Calculated properties

With PBEsol, we obtain for cadmium at the aluminum position (CdAl) (13-fold site) in Al5 Fe2 Ti1 in I4/mmm (site fraction 1/20) an energy of substitution of 1.50 eV.
With BEEF-vdW, we obtain for oxygen at the carbon position (OC) (next to 4 Si) in ordered Ge3.5Si3.5C in P1 (site fraction 1/4) (remark: doubtful: it includes the strain energy of another functional's geometry) an energy of substitution of -3.49 eV.
With SOGGA, we obtain for magnesium at the indium position (MgIn) in Ag2 In1 Y5 in I4/mcm (site fraction 1/4) (remark: doubtful: it includes the strain energy of another functional's geometry) an energy of substitution of 1.32 eV.
With HSE06, we obtain for tantalum at the hafnium position (TaHf) in ordered Hf0.2Ti0.8N in I4/mmm (site fraction 1/5) an energy of substitution of 1.20 eV.
With SevenNet-0 (machine-learned potential), we obtain for indium at the gallium position (InGa) (next to 2 Ga and 1 Zn) in Ga4 Y3 Zn2 in C2/m (site fraction 1/12) an energy of substitution of 0.42 eV.
Calculations on strontium at the potassium position (SrK) in Ag3 K1 Rb2 Sb2 in R-3m (site fraction 1/4) with PBEsol (remark: doubtful) yield an energy of substitution of 0.34 eV.
Calculations on Ca substituting for Ag in AgSnBi in F-43m (1 in 8) with HSE06 (remark: doubtful: it includes the strain energy of another functional's geometry) yield an energy of substitution of -0.74 eV.
With r2SCAN, we obtain for indium at the silver position (InAg) (6-fold site) in Ag8 Ca3 in Im-3m (site fraction 1/32) an energy of substitution of -0.34 eV.
Calculations on a substitutional yttrium atom (Y_{V}) in body-centered cubic vanadium (site fraction 1/32) with SevenNet-0 (machine-learned potential) yield an energy of substitution of 3.08 eV.
With PBEsol, we obtain for Zr substituting for Nb (site 1 of 2) in NbIr in Pmma (1 in 12) an energy of substitution of -0.21 eV.
With rVV10, we obtain for gallium at the tungsten position (GaW) in Mo1 Nb1 S8 W2 in Imm2 (site fraction 1/4) an energy of substitution of 4.07 eV.
With r2SCAN, we obtain for S substituting for C (next to 6 W) in Ti2W3C2N3 in P3m1 (1 in 8) an energy of substitution of 2.78 eV.
Calculations on a substitutional tin atom (SnCo) in hcp cobalt in P63/mmc (site fraction 1/36) with r2SCAN yield an energy of substitution of 1.06 eV.
Calculations on Na substituting for Mo in alpha-MoB2 in P6/mmm (1 in 18) with rMS-RPBEl (remark: doubtful: it includes the strain energy of another functional's geometry) yield an energy of substitution of 0.89 eV.
Calculations on aluminum at the zinc position (AlZn) (site 3 of 3) in ordered Mg0.375Cd0.25Zn0.375O in Pm (site fraction 1/6) with LDA (remark: doubtful: it includes the strain energy of another functional's geometry) yield an energy of substitution of -3.31 eV.
Calculations on barium at the strontium position (BaSr) in As2 Co1 Ru1 Sr1 in I-4m2 (site fraction 1/5) with HSE06 yield an energy of substitution of -0.04 eV.
With SOGGA, we obtain for nitrogen at the sulfur position (NS) in S4 Ti5 in I4/m (site fraction 1/12) (remark: doubtful: it includes the strain energy of another functional's geometry) an energy of substitution of 1.03 eV.
With PBEsol, we obtain for silver at the ruthenium position (AgRu) in Au1 Nb6 Ru1 in Pm-3 (site fraction 1/4) an energy of substitution of 1.54 eV.
With HSE06, we obtain for thallium at the indium position (TlIn) in Cr1 In1 O6 Sr3 in R-3c (site fraction 1/4) (remark: not the ground state; doubtful: it includes the strain energy of another functional's geometry) an energy of substitution of 2.52 eV.
Calculations on Te substituting for As (next to 3 Ga and 1 In) in In3GaPAs3 in P3m1 (1 in 12) with MS0 (remark: doubtful: it includes the strain energy of another functional's geometry) yield an energy of substitution of 0.52 eV.
With LDA, we obtain for zirconium at the tantalum position (ZrTa) in Fe4 Ta1 Zn1 in F-43m (site fraction 1/4) an energy of substitution of -0.33 eV.
With MACE-MPA-0 (machine-learned potential), we obtain for vanadium at the niobium position in Al3 Nb1 Pd2 in P4/mmm (site fraction 1/4) an energy of substitution of 0.54 eV.
Calculations on tantalum at the titanium position (TaTi) in Cu2 Ti1 in Fd-3m (site fraction 1/8) with LDA (remark: doubtful: it includes the strain energy of another functional's geometry) yield an energy of substitution of 0.46 eV.
With r2SCAN+SOC, we obtain for sulfur at the phosphorus position (SP) (next to 3 Nb and 3 Ti) in C2 Nb3 P2 Ti1 in P3m1 (site fraction 1/8) (remark: doubtful: it includes the strain energy of another functional's geometry) an energy of substitution of -0.58 eV.